First-principles data

formula & system & functional & remark & result \\
\hline
Si vacancy near the interface of SiO2 on the (11-20) face of 4H-SiC & 6.8 Å inside the 4H-SiC as measured from interface 1, site with 4 bonds to C & HSE & one site in one model; the defect moves or rebonds away from this site; this method missed its lab check; includes rebonding & vertical 0 → -1 trap level referenced to the VBM of 4H-SiC 3.08 eV; E(q = -1, geometry of q = 0) − E(q = -1, relaxed geometry) 0.94 eV; vertical -1 → 0 trap level referenced to the VBM of 4H-SiC 1.08 eV; E(q = 0, geometry of q = -1) − E(q = 0, relaxed geometry) 1.07 eV; 1D configuration coordinate offset ΔQ, charge states 0/-1 9.4 amu^½ Å \\
Si vacancy near the interface of Al2O3 on the (0001) face of 4H-SiC & 3-C, 1-O bonded site 0.8 Å into 4H-SiC from interface 1, Si face (0001) against Al2O3 & HSE & one site in one model; a metastable level; the defect moves or rebonds away from this site; this method missed its lab check; includes rebonding & vertical +2 → +1 trap level referenced to the VBM of 4H-SiC 2.67 eV; E(q = +1, geometry of q = +2) − E(q = +1, relaxed geometry) 0.73 eV; vertical +1 → +2 trap level referenced to the VBM of 4H-SiC 1.09 eV; E(q = +2, geometry of q = +1) − E(q = +2, relaxed geometry) 0.85 eV; 1D configuration coordinate offset ΔQ, charge states +2/+1 3.9 amu^½ Å \\